First-principles data

r2SCAN+rVV10 gives Mn2Se3 (R-3m) an electronic density of states at the Fermi level N(E_F) of 0.23 per eV per atom. r2SCAN meta-GGA gives AlGa2Zn6 (P-1) an electronic density of states at the Fermi level N(E_F) of 0.28 per eV per atom. r2SCAN+rVV10 gives Ca3Tl5Cl12 (P-62m) an electronic density of states at the Fermi level N(E_F) of 0.26 per eV per atom. r2SCAN meta-GGA predicts that Ru3Mn8Ta (P3m1) has an electronic density of states at the Fermi level N(E_F) of 0.69 per eV per atom. r2SCAN meta-GGA predicts that Pd2Au2In3 (Cmmm) has an electronic density of states at the Fermi level N(E_F) of 0.32 per eV per atom. r2SCAN meta-GGA gives HfPt9Sn2 (P4/mmm) an electronic density of states at the Fermi level N(E_F) of 0.27 per eV per atom. r2SCAN meta-GGA predicts that Zr2GaSb (P21/m) has an electronic density of states at the Fermi level N(E_F) of 0.34 per eV per atom. r2SCAN meta-GGA gives In2Ba3 (I4/mmm) an electronic density of states at the Fermi level N(E_F) of 0.42 per eV per atom. r2SCAN meta-GGA gives Pd3BaP2 (C2/m) an electronic density of states at the Fermi level N(E_F) of 0.51 per eV per atom. r2SCAN meta-GGA predicts that SmLiGe (P-62m) has an electronic density of states at the Fermi level N(E_F) of 0.030 per eV per atom. r2SCAN meta-GGA predicts that NiScP (P2_1/m) has an electronic density of states at the Fermi level N(E_F) of 0.18 per eV per atom. r2SCAN+rVV10 gives PtCoS4 (C2/m) an electronic density of states at the Fermi level N(E_F) of 0.25 per eV per atom.